Computed values

1. amorphous InGaZnO4, Zn atom (bonded to 5 O; to 6 O without the defect; 2.90 Å from the defect) at interstitial H (charge -1; as H on metal; nearest metals Zn at 1.7 Å, In at 2.1 Å, Zn at 2.9 Å, Ga at 3.0 Å and In at 3.2 Å): HSE06 on r²SCAN geometries (remark: such values missed their lab check; a learned potential made the glass; usually not the lowest form at this charge; includes a lasting rearrangement of the glass) electric quadrupole interaction constant C_Q(⁶⁷Zn) 19.0 MHz